At the HSE06 level, a neutral Si vacancy defect (VSi) (site 2 of 2) in Sn3Ge9Si2 in P1 (28 atoms/cell) shows a computed gap between filled and empty levels of 0.000 eV.

According to r²SCAN0, Mg12CSe11 in P1 (near configuration) has a computed gap between filled and empty levels of 2.843 eV, a net spin moment of the cell of 4 μB and a largest spin moment on one atom of 1.279 μB.

According to HSE06, Sn replacing In (SnIn) (site 2 of 2) in In2Ga6AsSb7 in P1 (1 out of 6) has a computed gap between filled and empty levels of 0.000 eV.

According to RS-DDH, a neutral Cu interstitial defect (Cu_i) in KMnSbCl6 in P312 (27 atoms/cell) has a computed gap between filled and empty levels of 2.642 eV, a net spin moment of the cell of 16 μB and a largest spin moment on one atom of 4.580 μB.